First-principles data

[r2SCAN+rVV10] free-standing (110) slab of polar orthorhombic (Pca21) Hf0.5Zr0.5O2 with 8 cation layers, polar axis c, Hf and Zr in alternate planes, with 3 HCl taken up on each face per 37 Å² cell (remark: not checked against measurements; sensitive to the arrangement of H): absolute value of the vacuum-level discontinuity across the film = 0.01 eV, ionisation energy minus that of the adsorbate-free film (taken from the bulk valence band edge, mean of both sides) = 2.52 eV
[r2SCAN+rVV10] substrate-free film comprising 5 (111) cation planes of the cubic ZrO2 crystal (P-43m), with 2 × (O replaced by NH) on each face per 45 Å² cell (remark: not checked against measurements; the film left that phase as it relaxed, and what it became depends on the search; sensitive to the arrangement of H): absolute value of the vacuum-level discontinuity across the film = 0.00 eV
[PBEsol on r2SCAN+rVV10 geometries] a free-standing (100) film of 6 cation layers cut from body-centred tetragonal (P42/mnm) GaN, indexed on a 5.5 × 5.5 × 3.2 Å cell, 2×1 cell, with 2 HF taken up on each face per 35 Å² cell (remark: not checked against measurements; sensitive to the arrangement of H): absolute value of the vacuum-level discontinuity across the film = 0.00 eV
[r2SCAN+rVV10] free-standing (110) slab of polar orthorhombic (Pca21) HfO2 with 8 cation layers, polar axis c, with 3 H2O taken up on each face per 36 Å² cell (remark: not checked against measurements; sensitive to the arrangement of H): absolute value of the vacuum-level discontinuity across the film = 0.01 eV, ionisation energy minus that of the adsorbate-free film (taken from the bulk valence band edge, mean of both sides) = -0.44 eV
[LDA on r2SCAN+rVV10 geometries] anatase TiO2 (100) (bulk I41/amd, free-standing slab, 8 cation layers), 2×1 cell, with 7 H2O taken up on each face per 72 Å² cell (remark: not checked against measurements; some molecules are loosely bound and turn easily; sensitive to the arrangement of H): absolute value of the vacuum-level discontinuity across the film = 0.00 eV
[r2SCAN+rVV10] free-standing (0001) film of 4 cation layers cut from hexagonal (P-3m1) La2O3, indexed on a 3.9 × 3.9 × 6.1 Å cell, 2×2 cell, with 3 H2O taken up on each face per 53 Å² cell (remark: not checked against measurements; the film left that phase as it relaxed, and what it became depends on the search; the phase may yet survive in DFT; sensitive to the arrangement of H): absolute value of the vacuum-level discontinuity across the film = 0.00 eV
[PBEsol on r2SCAN+rVV10 geometries] freestanding (110)-oriented rutile GeO2 (P42/mnm) film 4 cation layers thick, 2×1 cell, with 2 H2O taken up on each face per 36 Å² cell (remark: not checked against measurements; sensitive to the arrangement of H): absolute value of the vacuum-level discontinuity across the film = 0.00 eV
[PBEsol on r2SCAN+rVV10 geometries] a free-standing (110) film of 8 cation layers cut from cubic (fluorite, Fm-3m) CeO2, with 2 × (O replaced by NH) on each face per 42 Å² cell (remark: not checked against measurements; sensitive to the arrangement of H): absolute value of the vacuum-level discontinuity across the film = 0.00 eV
[LDA on r2SCAN+rVV10 geometries] C2/m β-Ga2O3 as a free-standing (001) film of 6 cation layers, indexed on a 12.2 × 3.0 × 5.8 Å cell, 2×1 cell, with 2 HCl taken up on each face per 37 Å² cell (remark: not checked against measurements; sensitive to the arrangement of H): absolute value of the vacuum-level discontinuity across the film = 0.00 eV
[LDA on r2SCAN+rVV10 geometries] substrate-free film with 6 layers of cations cut parallel to (001) from a theta-phase Al2O3 crystal (C2/m), indexed on a 11.8 × 2.9 × 5.6 Å cell, 2×1 cell, with 2 NH3 taken up on each face per 34 Å² cell (remark: not checked against measurements; sensitive to the arrangement of H): absolute value of the vacuum-level discontinuity across the film = 0.00 eV
[LDA on r2SCAN+rVV10 geometries] wurtzite AlN (10-10) slab model (space group P63mc, 6 cation layers, no substrate), 2×1 cell, with 2 HF taken up on each face per 31 Å² cell (remark: not checked against measurements; sensitive to the arrangement of H): absolute value of the vacuum-level discontinuity across the film = 0.01 eV